Computed values

## (101) face of alpha-cristobalite SiO$_{2}$ carrying 4.9 hydroxyls per square nanometre as single silanols, C atom (in C6H16HfN2; bonded to 3 H and N; one of 2 alike) of the adsorbed product of the step O-H* + O-Hf(NEtMe)3* → (O)2Hf(NEtMe)2* + HNEtMe (earlier: Hf(NEtMe)4 binds at O-H and loses NEtMe as HNEtMe), adsorbed at a surface density of 0.61 × 10¹⁴ per cm²
r2SCAN ΔSCF on r2SCAN+rVV10 geometries results
remark: not checked against measurements; the product may have lower forms
C 1s binding energy shift vs. C bound to 3 H and N in gaseous TEMAH: 0.48 eV
initial-state term ΔE$_{init}$ of the C 1s binding-energy shift from C with 3 H and one N as nearest neighbours in Hf(NEtMe)4 vapour: 0.79 eV
relaxation contribution to the C 1s chemical shift, referenced to C bonded to 3 H and one N in the free Hf(NEtMe)4 molecule: -0.31 eV

## amorphous HfO$_{2}$ with a surface OH density of 6.7 nm⁻², C atom (bonded to 2 H and 2 C; one of 2 alike) of intact adsorbed BuOH, adsorbed at a surface density of 0.84 × 10¹⁴ per cm²
PBEsol ΔSCF on r2SCAN+rVV10 geometries results
remark: not checked against measurements; one small patch, and a learned potential made the glass
core-level C 1s binding-energy shift (relative to C bonded to 2 H and 2 C in gaseous BuOH, 1.52 and 1.52 Å from its heavy neighbours): -0.88 eV

## Ru(0001) with one hcp-bound O atom per four top-layer Ru atoms (2×2 periodicity), C atom (in C2H6N; bonded to 3 H and N; C-N 1.47 Å) of the adsorbed product of the step SiMe3(NMe2) → SiMe3* + NMe2*, adsorbed at a surface density of 0.99 × 10¹⁴ per cm²
PBEsol ΔSCF on r2SCAN+rVV10 geometries results
remark: not checked against measurements; the product may have lower forms
C 1s core-level shift vs. C bound to 3 H and N in gas-phase DMATMS after adding the work function of the adsorbate-free surface: -0.73 eV

## silicon (100) surface (2×1) whose dimers each carry one hydrogen atom and one OH group, with all the groups on the same side of the row, C atom (in a molecule with no bond to the surface; bonded to 3 H and N; one of 2 alike) of intact adsorbed SiMe3(NMe2), adsorbed at a surface density of 0.85 × 10¹⁴ per cm²
PBEsol ΔSCF on r2SCAN+rVV10 geometries results
remark: not checked against measurements
E$_{B}$(C 1s) − E$_{B}$(C 1s of C bonded to 3 H and one N in SiMe3(NMe2) gas): -0.84 eV

## amorphous Al$_{2}$O$_{3}$ with a surface OH density of 7.2 nm⁻², C atom (bonded to 2 H and 2 C; one of 2 alike) of intact adsorbed BuOH, adsorbed at a surface density of 0.90 × 10¹⁴ per cm²
PBEsol ΔSCF on r2SCAN+rVV10 geometries results
remark: not checked against measurements; one small patch, and a learned potential made the glass; the surface is metastable, as it has a lower form
core-level C 1s binding-energy shift (relative to C bonded to 2 H and 2 C in gaseous BuOH, 1.52 and 1.52 Å from its heavy neighbours): -0.11 eV